Simulation summary

[r2SCAN+rVV10] alpha-cristobalite SiO2 (101) surface carrying 4.9 × 10¹⁴ single silanols/cm², band of the antisymmetric C-H stretch of CH3 bonded to N (the higher in wavenumber of 2 such; 3 modes per cell) at the reacting site before the step O-Hf(C5H5)(NMe2)2* → O-HfH(C5H5)(NMe2)* + MeN=CH2 (earlier: HfCp(NMe2)3 binds at O-H and loses NMe2 as HNMe2), cell area 1.6 nm² (remark: such values missed their lab check in r2SCAN+rVV10): harmonic wavenumber of the band's lowest mode = 3086 cm-1, harmonic wavenumber of the band's highest mode = 3109 cm-1, harmonic wavenumber (as seen by a field normal to the surface) = 3108 cm-1, harmonic wavenumber (as seen by a field parallel to the surface) = 3097 cm-1
[r2SCAN+rVV10] Si(100)-(2×1) with the dangling bond of each dimer atom saturated by H, band of the antisymmetric C-H stretch of CH3 bonded to N (the higher in wavenumber of 2 such; 3 modes per cell) at the reacting site after the step Si-H* + HfCp(NMe2)3 → Si-Hf(C5H5)(NMe2)2* + HNMe2, cell area 1.2 nm² (remark: the product may have lower forms): harmonic wavenumber of the band's lowest mode = 3049 cm-1, harmonic wavenumber of the band's highest mode = 3105 cm-1
[r2SCAN+rVV10] bare (0001) facet of β-phase Si3N4, band of the umbrella of CH3 bonded to N (4 modes per cell) at the reacting site after the step Hf(NEtMe)4 → Hf(NEtMe)3* + NEtMe*, cell area 1.5 nm² (remark: such values missed their lab check in r2SCAN+rVV10; the product may have lower forms): harmonic wavenumber of the band's lowest mode = 1419 cm-1, harmonic wavenumber of the band's highest mode = 1451 cm-1
[r2SCAN+rVV10] Ge(100)-(2×1), with one OH and one H on each dimer, and every OH on the same side of the row, band of the antisymmetric deformation of CH3 bonded to Si (6 modes per cell) at the reacting site after the step O-H* + SiMe3(NMe2) → O-SiMe3* + HNMe2, 1.3 nm² cell (remark: the product may have lower forms): harmonic wavenumber of the band's lowest mode = 1418 cm-1, harmonic wavenumber of the band's highest mode = 1450 cm-1
[r2SCAN+rVV10] chlorinated α-Al2O3(0001), with 5.1 terminal Cl and 5.1 bridging OH per nm², band of the antisymmetric Al-O stretch of OH bonded to three Al (mixed with the skeletal bend at OH bonded to three Al; motion of the slab's own bonds; 7 modes per cell), cell area 1.4 nm² (remark: such values missed their lab check in r2SCAN+rVV10): harmonic wavenumber of the band's lowest mode = 637 cm-1, harmonic wavenumber of the band's highest mode = 652 cm-1